First-principles data

r²SCAN+rVV10 run on monoclinic C₄H₁₀ClNO₂ (P2₁/c) finished: C 2p PDOS per atom integrated over occupied states = 2.7, mean energy of the filled carbon 2p states measured from the valence band edge = -4.79 eV, H 1s PDOS per atom integrated over occupied states = 0.6, mean energy of the filled hydrogen 1s states measured from the valence band edge = -5.08 eV, O 2p PDOS per atom integrated over occupied states = 4.5, mean energy of the filled oxygen 2p states measured from the valence band edge = -3.64 eV
r2SCAN run on tetragonal Nd₂Hf₂O₅S₂ (I4/mmm) finished: S 3p PDOS per atom integrated over occupied states = 4.7, mean energy of the filled sulfur 3p states measured from the valence band edge = -1.50 eV